HISS predicts that a pair made of a W atom occupying a Hf lattice site and a Hf vacancy in monoclinic hafnium oxide [P2<sub>1</sub>/c] (total magnetization (μB): 1 for q = -1, 0 for q = -2) (remark: one charge is never the lowest (negative U); such values missed their lab check) has a reorganization energy in charge state -1, from the optimized geometry of charge state -2 of 1.66 eV, an electron–phonon coupling strength (Huang–Rhys factor) in charge state -1, from the geometry of charge state -2 of 48, a ħω_eff, charge state q = -1, along the -1/-2 configuration coordinate of 31 meV, a reorganization energy in charge state -2, from the optimized geometry of charge state -1 of 1.70 eV, an electron–phonon coupling strength (Huang–Rhys factor) in charge state -2, from the geometry of charge state -1 of 43 and a ħω_eff, charge state q = -2, along the -1/-2 configuration coordinate of 35 meV.

RPBE on r²SCAN geometries predicts that vacancy-mediated Hf diffusion in NbAl<sub>3</sub> (niobium trialuminide) [I4/mmm] (substitutional on the Al site, paired with V_Al) (remark: not checked against measurements; an upper bound; activation energies built on it missed their lab check) has an in-plane migration barrier, (001) plane of 1.20 eV, an upper-bound activation energy for migration in three dimensions of 1.61 eV and an energy of the highest solute–vacancy exchange transition state above the lowest-energy solute–vacancy pair of 0.46 eV.

DD-r²SCAN predicts that N on O's site in monoclinic ZrO2 [P21/c] (on the O site with 3 Zr neighbours at a mean 2.09 Å, net spin 1 μB at charge 0 and 0 μB at charge -1, in a metastable form at charge -1) (remark: one charge is never the lowest (negative U); such values missed their lab check) has a reorganization energy in charge state 0, from the optimized geometry of charge state -1 of 1.19 eV, an electron–phonon coupling strength (Huang–Rhys factor) in charge state 0, from the geometry of charge state -1 of 26, a ħω_eff, charge state q = 0, along the 0/-1 configuration coordinate of 40 meV, a reorganization energy in charge state -1, from the optimized geometry of charge state 0 of 1.19 eV, an electron–phonon coupling strength (Huang–Rhys factor) in charge state -1, from the geometry of charge state 0 of 25 and a ħω_eff, charge state q = -1, along the 0/-1 configuration coordinate of 42 meV.

PBEsol on HSE06 geometries predicts that a Re atom occupying a Ti lattice site in tetragonal strontium titanate [I4/mcm] (charge +1, spin 1, about C1 symmetry, nucleus: O with 1 Re at 1.93 Å, 1 Ti at 2.04 Å and 2 Sr at 2.69 to 2.70 Å, 1.93 Å from the atom with the most spin) (remark: some of the distortion may be the host's own) has an isotropic ¹⁷O hyperfine constant A<sub>iso</sub> of 0.46 MHz, an electron–nuclear dipolar coupling constant T for ¹⁷O (A∥ = A<sub>iso</sub> + 2T) of -4.90 MHz, a ¹⁷O quadrupole coupling constant of -1.82 MHz and a Voronoi atomic spin population ρ of 0.067 electrons.